First-principles data

compound  method  result
OV⁰ in 3C-SiC with back C+C+C  VASP (PBE, k-mesh)  E_ZPL 0.8064 eV; total Huang–Rhys factor S 15.40; radiative lifetime 809 ns
OV⁰ defect in cubic SiC with three germanium atoms in back positions at a strain of (+2, +2, −1)%  VASP (PBE, k-mesh)  E_ZPL 0.8682 eV; total Huang–Rhys factor S 1.00; Stark dipole Δμz -1.03 D
hBN with C on B(1,0) B(1,1) N(0,0) N(1,-1) and O on N(-1,-1) and Be on B(-1,-1) at (−1, −1)% strain  ΔSCF with r²SCAN (spin-purified singlet)  E_ZPL 3.129 eV